Computed values

At the r²SCAN+rVV10 level, Na2LaInPb4 intermetallic in I4/mmm shows a calculated VBM–CBM gap of 0.00 eV.
At the r2SCAN level, a (100) slab of PtZn3 intermetallic in Pm-3n shows a surface energy σ of 1.29 J/m2.
At the r2SCAN level, a (11-20) slab of Os2Re6HfScHo2 in P3m1 shows a surface energy σ of 2.62 J/m2.
According to r²SCAN+rVV10, ordered InAs0.25P0.75 in P6_3mc has a bulk modulus B of 68 GPa.
According to HSE06, strontium iridium oxide (Sr4IrO6) in R-3c has a calculated min. direct gap of 1.43 eV.
At the r2SCAN level, a (12-1) slab of silver copper vanadium oxide (Ag5CuV2O8) in P1 shows a surface energy σ of 0.43 J/m2.
According to r2SCAN, the (0001) surface of RhPdAl2 in R-3m has a surface energy σ of 1.56 J/m2.
According to r²SCAN+rVV10, lithium molybdenum oxide (Li2Mo2O7) in Cmc2_1 has a shear modulus of 36 GPa and a modulus of elasticity of 88 GPa.
According to r2SCAN, the H_i defect in rhenium aluminum silicide (Re3Al2Si4) in Fmmm has a single-atom hydrogen binding energy in the host of -1.45 eV, a ΔV on adding one H atom of 5.8 Å³ and a Δμ_tot of the cell upon incorporation of a single H atom of 0.00 μB.
At the HSE06 level, Ho2O3 in C2/m (remark: 4f levels left out) shows a calculated VBM–CBM gap of 5.63 eV. When Ho2O3 (Ia-3) is measured, the band gap is 5.42 eV.
According to r²SCAN+U, CuCo7TeO32S7 in P1 has a formation energy per atom of -1.45 eV atom⁻¹.
According to PBEsol, Au6PbSn intermetallic in P4/nmm has a total magnetic moment per atom of 0.00 μ_B/atom.
According to r2SCAN, NbZrBaRbO6 in R-3m has a total magnetic moment per atom of 0.00 μ_B/atom.
According to r²SCAN+rVV10, Mg30HgZnSe31 in Pm has a formation energy per atom of -1.39 eV atom⁻¹.
At the r2SCAN level, the dilute limit of Cu doping in AlZr2N MAX phase shows a Cu solution enthalpy of 0.70 eV, a Cu solution enthalpy at saturation of 1.17 eV, a Cu-induced volume change per dopant atom of -1.4 Å³ and a change in heat of solution ΔH_sol on going from the elemental reference to saturation of 0.46 eV.
According to r²SCAN with the RPA's correction, TaPd3 intermetallic in P6_3/mmc has a mean energy of a vacancy set including the random-phase approximation correction of 2.00 eV.